Calculated properties

DFT-r2SCAN run on PtPdCo (0001) [P-3m1] finished: work function = 4.97 eV
DFT-r2SCAN run on Hf2ScCaN4 (01-15) [R-3m] finished: work function = 2.09 eV
DFT-r2SCAN run on Ta5Na2N8 (101) [P2/c] finished: work function = 2.88 eV
DFT-r2SCAN run on PtLiSb2 (10-13) [P-3m1] finished: work function = 3.95 eV
DFT-r2SCAN run on LaCuSb2 [I4/mmm], (105) surface finished: work function = 4.11 eV
DFT-r2SCAN run on Pt2Ca3 (201) [P4/mbm] finished: work function = 3.15 eV
DFT-r2SCAN run on NbZrN2 (110) [P4/nmm] finished: work function = 2.51 eV
DFT-PBEsol run on InPdMg (110) [F-43m] finished: work function = 4.03 eV
DFT-PBEsol run on Ti7C6 (12-32) [R-3] finished: work function = 4.08 eV
DFT-r2SCAN run on Ga2InSc2 (310) [P4/mbm] finished: work function = 4.04 eV
DFT-r2SCAN run on Ni2Ge [P63/mmc], (11-20) surface, no spin finished: work function = 4.94 eV
DFT-r2SCAN run on Sc2Pt [Pnma], (101) surface finished: work function = 3.50 eV